Relaxed structures from a DFT study of W(CO)6 adsorbed on bare bixbyite Y2O3(111)

They can include metastable forms and reference structures, such as a clean host or a free molecule. Learned potentials proposed many of the starting structures, and made any amorphous part.

A slab (C6O78WY48), relaxed in r2SCAN+rVV10 with the first 40 atoms held:
133
Lattice="14.9658 0 0 -7.4829 12.9608 0 0 0 29" pbc="T T F"
O -0.028 6.558 5
O -1.793 9.699 5
O 1.81 9.658 5.001
O 3.585 6.307 5.317
O -3.818 6.697 5.316
O 0.222 12.912 5.317
O 9.199 3.11 5.449
O 7.665 6.412 5.45
O 10.955 0.029 5.457
O 5.573 3.434 5.451
O 2.027 3.454 5.459
O 9.457 9.473 5.458
Y 7.277 2.026 5.811
Y 9.565 5.29 5.811
Y 5.596 5.64 5.811
Y -0.003 8.639 5.75
Y -1.866 5.791 5.893
Y 3.393 8.45 5.894
Y -1.538 11.675 5.894
Y 11.103 2.109 6.04
Y 3.754 2.286 6.041
Y 1.62 5.535 6.039
Y 7.582 8.562 6.041
Y -3.504 8.785 6.039
Y 1.873 11.597 6.039
Y 0.318 2.337 6.259
Y -5.621 11.512 6.259
Y 5.294 12.068 6.259
O 1.976 0.774 6.368
O 13.301 1.325 6.368
O 7.161 10.857 6.368
O 5.379 0.816 6.641
O 11.563 4.25 6.64
O 5.496 7.889 6.642
O -0.355 4.382 6.806
O 3.86 10.463 6.805
O -3.515 11.072 6.805
O -1.696 7.598 7.076
O 1.743 7.694 7.076
O -0.058 10.624 7.076
O 7.559 2.28 7.971
O 5.698 5.278 7.968
O 9.215 5.405 7.978
O 11.003 1.903 8.215
O 3.624 2.472 8.208
O 7.816 8.577 8.214
O 2.006 5.125 8.347
O 0.286 2.117 8.443
O -4.049 8.644 8.363
O -5.802 11.649 8.444
O 2.036 12.136 8.358
O 5.503 12.166 8.445
Y 5.578 1.332 8.804
Y 13.133 1.415 8.82
Y 11.009 4.168 8.815
Y 5.839 7.456 8.815
Y 7.169 10.671 8.838
Y 2.135 0.878 8.852
Y 0.01 4.331 9.016
Y 7.479 4.315 9.011
Y -3.741 10.788 9.029
Y 3.728 10.797 9.027
Y 9.108 1.179 9.218
Y 3.957 4.471 9.192
Y 1.857 7.239 9.192
Y 9.371 7.296 9.206
Y -2.138 7.741 9.213
Y 0.303 10.924 9.209
O -0.268 6.528 9.589
O 1.979 9.449 9.607
O -1.693 9.929 9.609
O -2.009 3.519 9.699
O 5.443 9.472 9.68
O -3.442 12.937 9.687
O 7.145 0.074 9.808
O 3.973 6.721 9.829
O 11.323 6.143 9.86
O 5.769 3.228 10.036
O 9.282 3.357 10.043
O 7.399 6.359 10.048
O 13.223 0.966 10.968
O 1.691 1.063 10.978
O 7.533 10.982 10.966
O -3.97 10.499 11.249
O 0.28 4.283 11.271
O 3.398 4.33 11.302
O 3.603 11.138 11.252
O 9.471 0.757 11.398
O 9.546 7.842 11.388
O 1.673 7.319 11.582
O -1.954 7.796 11.636
O 0.302 10.77 11.588
Y -0.223 6.357 11.775
Y 2.156 9.531 11.817
Y -1.849 10.058 11.799
Y 7.375 0.065 11.979
Y -1.597 3.031 11.959
Y 3.801 6.468 12.027
Y 11.062 6.47 12.035
Y 5.583 9.99 11.994
Y -3.98 12.812 11.999
Y 11.561 0.187 12.147
Y 1.886 2.888 12.186
Y 9.349 2.998 12.204
Y 5.389 3.33 12.201
Y 7.613 6.608 12.216
Y 9.002 9.936 12.162
Y -7.474 12.956 12.288
O 9.331 5.208 12.518
O 3.993 8.571 12.548
O 7.291 2.223 12.564
O 5.729 5.504 12.571
O -1.977 12.107 12.566
O 3.811 1.934 12.726
O 11.395 2.376 12.694
O 7.238 8.688 12.713
O -1.977 5.188 12.942
O 0.007 2.082 13.037
O -5.696 11.906 13.041
O 5.664 11.946 13.024
O 2.291 5.023 13.863
C -2.007 5.959 14.045
O 0.564 8.968 13.986
O -3.08 6.568 14.258
C 1.301 5.44 14.357
C 0.258 7.976 14.527
W -0.198 6.224 15.357
C -0.776 4.32 15.964
O -1.114 3.269 16.239
C -1.565 7.118 16.671
C 1.174 6.467 16.83
O -2.255 7.631 17.413
O 1.951 6.606 17.66

A slab (C6O78WY48), relaxed in r2SCAN+rVV10 with the first 40 atoms held:
133
Lattice="14.9658 0 0 -7.4829 12.9608 0 0 0 29" pbc="T T F"
O -0.028 6.558 5
O -1.793 9.699 5
O 1.81 9.658 5.001
O 3.585 6.307 5.317
O -3.818 6.697 5.316
O 0.222 12.912 5.317
O 9.199 3.11 5.449
O 7.665 6.412 5.45
O 10.955 0.029 5.457
O 5.573 3.434 5.451
O 2.027 3.454 5.459
O 9.457 9.473 5.458
Y 7.277 2.026 5.811
Y 9.565 5.29 5.811
Y 5.596 5.64 5.811
Y -0.003 8.639 5.75
Y -1.866 5.791 5.893
Y 3.393 8.45 5.894
Y -1.538 11.675 5.894
Y 11.103 2.109 6.04
Y 3.754 2.286 6.041
Y 1.62 5.535 6.039
Y 7.582 8.562 6.041
Y -3.504 8.785 6.039
Y 1.873 11.597 6.039
Y 0.318 2.337 6.259
Y -5.621 11.512 6.259
Y 5.294 12.068 6.259
O 1.976 0.774 6.368
O 13.301 1.325 6.368
O 7.161 10.857 6.368
O 5.379 0.816 6.641
O 11.563 4.25 6.64
O 5.496 7.889 6.642
O -0.355 4.382 6.806
O 3.86 10.463 6.805
O -3.515 11.072 6.805
O -1.696 7.598 7.076
O 1.743 7.694 7.076
O -0.058 10.624 7.076
O 7.55 2.278 7.98
O 5.674 5.268 7.975
O 9.206 5.39 7.975
O 10.995 1.903 8.216
O 3.625 2.479 8.215
O 7.815 8.577 8.209
O 0.286 2.117 8.439
O 2.013 5.123 8.356
O -4.039 8.642 8.36
O -5.797 11.645 8.443
O 2.026 12.141 8.357
O 5.508 12.167 8.441
Y 2.135 0.871 8.837
Y 5.573 1.332 8.81
Y 13.132 1.416 8.815
Y 11 4.162 8.816
Y 5.847 7.459 8.806
Y 7.177 10.671 8.849
Y 0.003 4.335 9.01
Y 7.47 4.312 9.016
Y -3.736 10.779 9.044
Y 3.732 10.811 9.011
Y 9.104 1.18 9.231
Y 3.947 4.472 9.228
Y 1.851 7.241 9.184
Y 9.371 7.296 9.187
Y -2.124 7.747 9.217
Y 0.289 10.925 9.211
O -0.255 6.532 9.567
O 1.976 9.458 9.592
O -1.683 9.923 9.639
O -2.015 3.519 9.691
O 5.436 9.471 9.667
O -3.446 12.933 9.681
O 7.143 0.068 9.823
O 3.979 6.732 9.821
O 11.323 6.141 9.86
O 7.395 6.348 10.038
O 5.742 3.232 10.06
O 9.273 3.363 10.059
O 13.213 0.962 10.956
O 1.686 1.062 10.96
O 7.536 10.976 10.972
O 3.611 11.159 11.223
O 0.277 4.269 11.256
O 9.539 7.836 11.333
O -3.966 10.491 11.268
O 9.464 0.763 11.41
O 3.362 4.394 11.396
O 1.691 7.34 11.599
O -1.957 7.77 11.638
O 0.313 10.749 11.661
Y -0.192 6.351 11.782
Y 2.186 9.559 11.775
Y -1.604 3.024 11.947
Y -1.852 10.055 11.866
Y 7.375 0.074 11.998
Y 3.862 6.536 11.996
Y 11.09 6.494 12.003
Y 5.598 10.008 11.977
Y -3.986 12.808 11.994
Y 11.557 0.193 12.148
Y 1.852 2.856 12.167
Y 9.356 3.012 12.229
Y 5.383 3.338 12.228
Y 7.64 6.61 12.203
Y 9.025 9.904 12.214
Y 7.487 12.935 12.275
O 9.376 5.23 12.546
O -1.982 12.13 12.549
O 7.288 2.235 12.578
O 5.747 5.515 12.576
O 3.995 8.617 12.564
O 3.793 1.942 12.722
O 11.395 2.371 12.686
O 7.206 8.668 12.657
O -2.132 5.168 12.939
O -0.006 2.062 13.018
O -5.698 11.917 13.031
O 5.658 11.95 13.025
C -1.652 5.783 14.027
O -0.396 5.878 14.082
O 9.873 8.642 14.226
O -1.333 9.236 14.335
C -4.324 7.858 14.647
C -1.852 8.374 14.926
O 10.31 4.129 15.458
C 10.927 5.087 15.558
W -2.923 6.815 15.563
C -1.47 6.099 16.878
C -3.742 7.632 17.229
O -0.685 5.776 17.635
O -4.183 8.101 18.177
